Calculated properties

- tetragonal Ta2Co (space group #140), (101)-oriented surface, d_slab = 9.7 Å: DFT (PBE) work function 4.27 eV
- Zn2SeTe (space group P3m1), (11-20) surface, 6.3 Å film: r²SCAN+D3(BJ) electron affinity 3.32 eV